Calculated properties

r²SCAN predicts that titanium tantalum niobium carbide (TiTaNbC$_3$) in I4mm has an a of 3.137 Å, a lattice constant c of 13.29 Å, a density ρ of 9.090 g/cm3, a mean NN distance of 2.176 Å, a minimum first-shell distance around Ti of 2.186 Å and a longest Ti–X distance (X = first-shell neighbor) of 2.218 Å. PET-MAD-S 1.6 (machine-learned potential) gives CaPt intermetallic in P2$_1$3 an E$_{form}$ of -0.75 eV/atom.